When C4H8Cl2NpO3 (C2/c, monoclinic) is calculated with r2SCAN+rVV10 shifted to the HSE06 gap, the refractive index at long wavelengths is 1.74, the electronic permittivity is 3.01, the refractive index at 589 nm is 1.78, the birefringence at long wavelengths is 0.029, the birefringence at 589 nm is 0.072 and the Abbe number is 18.
We ran r²SCAN on KCa2Fe4As4F2 (I4/mmm) and found that its states at the Fermi level is 0.41 per eV per atom.
We ran r2SCAN+U on BiMnVO5 (P-1) and found that its mean spins with what they induce (Mn) is 5 μB.
We ran HSE06 on ordered USe1.5S0.5 (C2/m, monoclinic) and found that its calculated least direct gap is 2.06 eV.
When Na2 O8 P2 V1 (P21/c, monoclinic) is calculated with r2SCAN+U, the calculated band gap is 2.35 eV.
We ran r2SCAN+rVV10 on bromobenzeneboronic acid (C6H6BBrO2) (P-1, triclinic) and found that its electron density of states mass is 6.5 m_e, its effective density of conduction states at 300 K is 4.1e+20 per cm³, its distance to the next conduction band is 0.01 eV, its hole mass is 4.4 m_e, its hole density of states mass is 7.9 m_e and its effective density of valence states at 300 K is 5.6e+20 per cm³.
When barium pyroborate (Ba2B2O5) (P-1, triclinic) is calculated with r²SCAN, the bulk over shear modulus is 2.85, the longitudinal sound speed is 4.13 km/s, the transverse sound speed is 2.02 km/s, the mean sound speed is 2.27 km/s, the Debye temperature is 269 K and the minimum lattice thermal conductivity is 0.72 W/(m K).
We ran r²SCAN on HfCuGeAs (P4/nmm) and found that its states at the Fermi level per eV per atom of its element (Hf 5d) is 0.24, its states at the Fermi level per eV per atom of its element (Cu 3d) is 0.030, its states at the Fermi level per eV per atom of its element (Ge 4s) is 0.020, its states at the Fermi level per eV per atom of its element (Ge 4p) is 0.11, its states at the Fermi level per eV per atom of its element (As 4s) is 0.003 and its states at the Fermi level per eV per atom of its element (As 4p) is 0.073.
We ran r²SCAN on Co2 Zn3 Zr3 (P-62m, hexagonal) and found that its permittivity at 633 nm (ε1) is 0.00 and its permittivity at 633 nm (ε2) is 25.
We ran r²SCAN on Pd12 Sb1 Y3 (P4/mmm, tetragonal) and found that its electrons per atom (filled shells, Sb 5p) is 3.0 and its band centre from the Fermi level (filled shells, Sb 5p) is -4.97 eV.
When Al4 Au2 Hf3 (C2/m, monoclinic) is calculated with r²SCAN, the permittivity at 633 nm (ε1) is 2.8 and the permittivity at 633 nm (ε2) is 20.
When Cu1 Ti4 Zn5 (P4/mmm, tetragonal) is calculated with r²SCAN, the field gradient Vzz (Cu) is 0.73 ×10²¹ V/m², the field gradient's asymmetry (Cu) is 0.00, the quadrupole coupling size (Cu) is 3.86 MHz and the highest NQR line (Cu) is 1.93 MHz.
We ran r²SCAN on ZrNbW (Imma) and found that its colour CIELAB (L*) is 83, its colour CIELAB (a*) is -2, its colour CIELAB (b*) is 0.00 and its colour CIELAB (C*) is 2.
When As2 Mg2 Rh1 Ru1 (Ibam, orthorhombic) is calculated with r²SCAN, the nearest neighbours (Ru–As) is 2.48 Å, the nearest neighbours (Rh–As) is 2.57 Å and the nearest neighbours (Mg–As) is 2.70 Å.
When Ba3Zr2S7 (I4/mmm) is calculated with r2SCAN+rVV10, the mean Bader charge (Ba) is 1.54 e, the mean Bader charge (Zr) is 2.20 e and the mean Bader charge (S) is -1.29 e.
We ran r²SCAN on Mg2Ni3P (R-3m) and found that its electrons per atom (filled shells, Ni 3d) is 9.0, its band centre from the Fermi level (filled shells, Ni 3d) is -2.26 eV, its electrons per atom (filled shells, P 3p) is 4.1 and its band centre from the Fermi level (filled shells, P 3p) is -5.57 eV.
We ran r²SCAN on Hf2 Ir1 Pd1 (Cmcm, orthorhombic) and found that its field gradient Vzz (Pd) is -5.63 ×10²¹ V/m², its field gradient's asymmetry (Pd) is 0.53, its quadrupole coupling size (Pd) is 89.8 MHz and its highest NQR line (Pd) is 25.7 MHz.
We ran r²SCAN on Ga5 Pd1 Ru4 (P4/mmm, tetragonal) and found that its mean Bader basin volume (Ru) is 16.2 Å³, its mean Bader basin volume (Pd) is 16.7 Å³ and its mean Bader basin volume (Ga) is 11.0 Å³.
We ran r²SCAN on Ag1 Ba1 Zn2 (Cmcm, orthorhombic) and found that its interband ε2 (0.5 eV) is 68, its interband ε2 (0.75 eV) is 41, its interband ε2 (1 eV) is 33, its interband ε2 (1.25 eV) is 26, its interband ε2 (1.5 eV) is 19 and its interband ε2 (2 eV) is 13.
We ran r²SCAN on Ir2PtZn8 (Cmmm) and found that its nearest neighbours (Ir–Zn) is 2.45 Å, its nearest neighbours (Pt–Zn) is 2.51 Å and its nearest neighbours (Zn–Zn) is 2.59 Å.
We ran r2SCAN+U on Bi1 Cu2 La3 O8 (P4mm, tetragonal) and found that its calculated band gap is 0.30 eV.
We ran r²SCAN on Au1 Mo5 Ta6 (Immm, orthorhombic) and found that its reflectance (450 nm) is 56 %, its reflectance (550 nm) is 60 %, its reflectance (633 nm) is 61 % and its reflectance (650 nm) is 61 %.
When Ba1 F4 V1 (Cmcm, orthorhombic) is calculated with r2SCAN+U, the nearest neighbours (V–F) is 2.03 Å and the nearest neighbours (Ba–F) is 2.64 Å.
When germanium(II) sulfide (GeS) (P4/m, tetragonal) is calculated with r2SCAN+rVV10, the bulk modulus is 17 GPa. Experiment gives GeS (alpha-SnS type, Pnma) a bulk modulus of 40.7 GPa.